Calculated properties

## amorphous InGaZnO4 of low density (5.53 g/cm³), O atom (bonded to 2 In and 1 Zn; 3.54 Å from the defect) at an O vacancy (charge 0; the missing O was bonded to 1 Ga and 3 Zn; nearest metals Zn at 1.7 Å, Ga at 1.8 Å, Zn at 2.2 Å, Zn at 3.3 Å and Zn at 3.5 Å)
LAK on r2SCAN geometries results
remark: such values missed their lab check; a learned potential made the glass
nuclear quadrupole coupling constant C_Q of ¹⁷O: 4.35 MHz